Calculated properties

amorphous InGaZnO4, O atom (bonded to 2 In and 1 Ga; 3.87 Å from the defect) at an O vacancy holding two H (charge +2; as one H on metal and a hydroxyl; the missing O was bonded to 2 In, 1 Ga and 1 Zn; nearest metals Ga at 2.0 Å, In at 2.2 Å, Zn at 2.5 Å, In at 2.5 Å and Zn at 3.2 Å)
functional: LAK on r²SCAN geometries
remark: such values missed their lab check; a learned potential made the glass
¹⁷O C_Q: 4.17 MHz